Simulation summary

Compound; Symmetry; System; Method; Remark; Result
amorphous InZnO_x (In/Zn = 2/1); -; "In atom (bonded to 5 O; 2.82 Å from the defect) at interstitial H (charge -1; as a hydroxyl; nearest metals Zn at 2.4 Å, Zn at 2.6 Å, In at 2.7 Å, In at 2.8 Å and In at 2.8 Å)"; HSE06 on r2SCAN geometries; "such values missed their lab check, which had only other elements; a learned potential made the glass; it may ionize in a larger cell; metals trap two of the electrons, and in HSE06 such forms are almost never as stable as charge +1"; quadrupole coupling C_Q of ¹¹⁵In -99 MHz
rutile TiO₂ supercell (16 formula units) with 1 Zn and 2 Sb substituting for Ti atoms; -; space group P1, lowest-energy configuration sampled, fully relaxed at zero pressure, a ≤ b in the parent rutile frame; PBEsol on r2SCAN+rVV10 geometries; "not checked against measurements; the rutile cell can't hold a distortion that may lower it; its symmetry isn't settled"; "mean Born effective charge of Ti along a 5.91 e; mean Born effective charge of Ti along b 5.92 e; mean Born effective charge of Ti along c 7.37 e; mean Born effective charge of Sb along a 5.69 e; mean Born effective charge of Sb along b 5.69 e; mean Born effective charge of Sb along c 5.40 e"
rock salt Al0.75Sc0.25N with As on 4.17% of the anion sites; -; fully relaxed, single Al₃₆Sc₁₂N₄₆As₂ SQS; r2SCAN+rVV10; -; "effective coordination number of Al 5.4; mean bond length of Al 2.054 Å; effective coordination number of Sc 5.9; mean bond length of Sc 2.179 Å; effective coordination number of N 5.6; mean bond length of N 2.077 Å"
CH₃ on Al/Sc-terminated Al₃Sc(111) with preadsorbed acac (2.5 nm⁻²); -; 2.03 nm² cell, acac: acetylacetonate; RPBE//rev-vdW-DF2; the same calculation in rev-vdW-DF2 missed its lab check on clean surfaces; adsorption energy (negative if bound) -1.32 eV
reaction SiH3CH3* → SiH2CH3* + H* on Si-terminated PtSi(011) (axes b < a < c) precovered with 3.8 CH2CHCH2 per nm²; -; 1.58 nm² surface supercell; rev-vdW-DF2; -; "Si-H distance in the transition state (breaking bond) 1.66 Å; magnitude of the transition state's imaginary frequency (rigid slab) 150 cm-1; net Bader charge on the adsorbate in the transition state 0.11 e; zero-point correction to the forward barrier -0.02 eV"
Ge vacancy near the SiO₂/relaxed Si₀.₂₅Ge₀.₇₅(001) interface; -; Si₀.₂₅Ge₀.₇₅ side of interface 2, d = 3.3 Å, NN = 3 Ge + 1 Si; DFT (r2SCAN); "one site in one model; one charge is only metastable; the defect moves or rebonds away from this site; a nearby site is lower; a lower state of another sort isn't counted; its rebonding leaves an atom further out short of a bond; not converged with the cell's size; the same calculation in HSE06 missed its lab check"; transition level above valence band of Si0.25Ge0.75 (-2/-4) 0.57 eV
reaction HCOOH* → HCOO* + H* on Ru(0001) precovered with 2.9 TMM per nm²; -; 1.02 nm² cell, tmm: trimethylenemethane; harmonic transition-state theory on RPBE//rev-vdW-DF2; "the barrier may be too high, as the path starts above the reactants' lowest state; the reactant is unbound in this method, so this means little"; "log10 of the forward rate constant in s⁻¹ (200 °C) 12.7; log10 of the forward rate constant in s⁻¹ (300 °C) 12.8; log10 of the forward rate constant in s⁻¹ (400 °C) 12.9"
Rh(EtCp)(CO)2 adsorbed on Rh(111) precovered with 10.2 O per nm²; -; 1.57 nm² surface supercell; rev-vdW-DF2; -; "net Bader charge on the adsorbate 0.37 e; work function change on adsorption -1.35 eV; highest harmonic wavenumber of the adsorbate 3188 cm-1"
Cu at the coincidence interface of Ir(111) with Al-terminated α-Al2O3(0001); -; most stable interstitial site, one solute atom per 0.77 nm², matched at 3:1 surface cells, rotated by 30°, Al2O3 strained by -1.1% and -1.1%; DFT (r2SCAN); "not checked against measurements; an idealized interface, with no sites tried inside the Al2O3; the cell's two interfaces act on each other across the thin layer"; segregation energy from a substitutional site in bulk Ir (negative if bound) 0.80 eV
amorphous Al₂O₃ film on amorphous In₃GaZn₂O₈; -; "added C atom (bonded to 3 O at 1.26 to 1.30 Å; 0.2 Å into the amorphous In3GaZn2O8 from the interface) at C on O's site with added H (charge +7; 0.6 Å into the amorphous In3GaZn2O8 from the interface) in a stack"; hybrid DFT (HSE06); "one small model of the interface; includes a wider rearrangement of the stack; an unsure alignment; atoms move off their sites"; intrinsic-atomic-orbital (IAO) charge of C (ground state) 0.75 e
Al; Fm-3m; kink in the step along [011] on the (100) surface, unreconstructed, from the vicinal (11 -2 1) surface with kinks 8.5 Å apart and terraces 10.4 Å wide; DFT-PBEsol; "the same calculation in r2SCAN+rVV10 missed its lab check; not converged with the slab's thickness or the k-mesh"; "kink formation energy 126 meV; mean distance between thermal kinks (estimated at 25 °C for independent kinks) 20 nm; mean distance between thermal kinks (estimated at 200 °C for independent kinks) 3.4 nm; mean distance between thermal kinks (estimated at 400 °C for independent kinks) 1.5 nm"
MoC; P6̄m2, no. 187; tin atom occupying a carbon lattice site; optB86b-vdW on r2SCAN geometries; not checked against measurements; solution energy (against bulk Sn and diamond) 8.17 eV
ordered Mg₀.₇₅Cd₀.₂₅Te; P4̄3m, no. 215; boron interstitial, chemically ordered alloy, growth conditions giving the lowest formation energy, Δμ(B) = 0 eV with respect to elemental B; r2SCAN+rVV10 with HSE06 band edges; "a lower state may be missing; not checked against measurements"; "formation energy with Fermi level at valence band top (charge +2) 2.16 eV; formation energy with Fermi level at valence band top (charge +1) 2.91 eV; formation energy with Fermi level at valence band top (charge 0) 4.57 eV; formation energy with Fermi level at valence band top (charge -1) 6.78 eV; formation energy with Fermi level at valence band top (charge -2) 9.53 eV; formation energy with Fermi level in mid gap 4.29 eV"
Br-substituted anatase TiO₂(001), with 3.1 O/nm² of the initially bare surface replaced by 2 Br per O; -; surface unit cell of 1.28 nm²; r2SCAN+rVV10; "a rebuilt layer, which a real surface needn't reach; the starting surface has a lower form"; "mean Bader charge before the modification (lifted surface Ti bonded to 3 Br of the added atoms) 2.29 e; mean Bader charge after the modification (lifted surface Ti bonded to 3 Br of the added atoms) 2.10 e; mean length of the intact back bonds to O before the modification (lifted surface Ti bonded to 3 Br of the added atoms) 1.936 Å; mean length of the intact back bonds to O after the modification (lifted surface Ti bonded to 3 Br of the added atoms) 1.863 Å"
hydroxylated monoclinic ZrO2(-111), with 4.5 bridging OH per nm²; -; "surface O atom (bonded to Zr, and to Ta of the adsorbate; 0.3 Å above the adsorbate-free surface's top heavy atom) beside the adsorbed product of the step O-H* + TaCl5 → O-TaCl4* + HCl, coverage 0.75 per nm²"; r2SCAN ΔSCF on r2SCAN+rVV10 geometries; "its lab check passed, but had no case like this; the product may have lower forms"; "core-level O 1s binding energy (from the vacuum level of the adsorbate-free surface, calibrated to one measured line) 535.19 eV; core-level O 1s binding-energy shift (relative to the substrate's own line) 0.53 eV; initial-state part of the O 1s shift (relative to the substrate's own line) 0.61 eV; final-state (screening) part of the O 1s shift (relative to the substrate's own line) -0.08 eV"
alpha-Al₂O₃; -; germanium atom occupying an aluminum lattice site next to a zinc atom occupying an aluminum lattice site, charge -1, spin 1/2, about C3 symmetry, nucleus: Al with 6 O at 1.83 to 2.00 Å, 3.46 Å from the atom with the most spin, mean of 3 alike; PBEsol on HSE06 geometries; this charge is never the stable one; "quadrupole coupling eQVzz/h of ²⁷Al 2.16 MHz; net spin on the atom (in its Voronoi cell) 0.003 electrons"
tetragonal SrTiO₃; I4/mcm, no. 140; vanadium atom occupying a titanium lattice site, charge -1, spin 1, about C1 symmetry, nucleus: O with 1 Ti at 1.84 Å, 1 V at 2.03 Å and 2 Sr at 2.67 to 2.69 Å, 2.03 Å from the atom with the most spin; hybrid DFT (HSE06); some of the distortion may be the host's own; "isotropic ¹⁷O hyperfine coupling a 4.11 MHz; axial ¹⁷O hyperfine coupling b (A∥ = a + 2b) 0.36 MHz; quadrupole coupling eQVzz/h of ¹⁷O -0.92 MHz; field-gradient asymmetry η 0.04; net spin on the atom (in its Voronoi cell) 0.025 electrons; net s spin on the atom (in its PAW sphere) -0.001 electrons"
gaseous TeCl(NMe2); -; name: chloro(dimethylamido)tellurium; r2SCAN-D4//ωB97X-D3(BJ); "not checked against measurements; the ion is at best metastable"; adiabatic ionization energy 7.63 eV
bare Ge(100) in the p(2×2) buckled-dimer reconstruction; -; C atom (bonded to H and 2 C) of intact adsorbed pyrrole, surface coverage 0.78 nm⁻²; r2SCAN ΔSCF on r2SCAN+rVV10 geometries; less sure, as electrons probably drifted into a level that the hole pulls down; core-level C 1s binding energy (from the vacuum level of the adsorbate-free surface, calibrated to one measured line) 289.55 eV
adsorbate-free β-Si₃N₄(0001); -; "etch step *Si + *NH2 + HBr(g) → *Si-Br + NH3(g) (HBr turning NH2 into NH3; once the site has reacted with 2 HBr), 1.50 nm² supercell"; HSE06-D3(BJ)//r2SCAN+rVV10; "not checked against measurements; a ligand bridges two atoms, which the equation doesn't show; includes a rearrangement after desorption; the surface is metastable, as it has a lower form"; desorption energy of the gaseous product 2.11 eV
single Na atom adsorbed on Si(111) with a monolayer of H (one atop each top-layer Si atom); -; -; r2SCAN+rVV10; may depend on the cell and k-mesh; "distance to the nearest H atom (at the easiest hop's saddle) 2.15 Å; height above the clean surface's outermost atom (at the easiest hop's saddle) 0.61 Å; magnitude of its Hirshfeld spin moment (at the easiest hop's saddle) 0.00 μB"
Mo((CH3)3CN)2(N(CH3)2)2 adsorbed on Mo(321) precovered with 5.4 CO per nm²; -; 1.67 nm² cell; RPBE//rev-vdW-DF2; "the same calculation in rev-vdW-DF2 missed its lab check on clean surfaces; an adsorbed state may be short-lived"; change in adsorption energy from the clean surface (positive if weaker) 2.23 eV
aqueous Ge–H oxidation of germanium, modeled as a Ge(GeH₃)₂(OH)-H cluster, with H₂O₂ as the oxidant; -; 1 M etchant, 3 extra explicit solvent waters, competing path to the lowest found, oxidation in multiple steps; ωB97M-V/SMD//B3LYP-D4; "this method missed its lab check; ωB97M-V's barriers for Ge and SiGe are far above those from measured etch rates"; Gibbs energy barrier at 25 °C (largest rise from the reactants or any minimum reached first) 157.5 kJ/mol
4H-SiC(0001) with one Si–H bond at every outermost Si atom; -; "band of the antisymmetric C-H stretch of CH3 bonded to N (the 2nd highest in wavenumber of 3 such; 3 modes per cell) at the reacting site after the step Si-H* + Hf(NMe2)4 → Si-Hf(NMe2)3* + HNMe2, 1.0 nm² supercell"; rev-vdW-DF2; the product may have lower forms; harmonic wavenumber (intensity-weighted mean) 2992 cm-1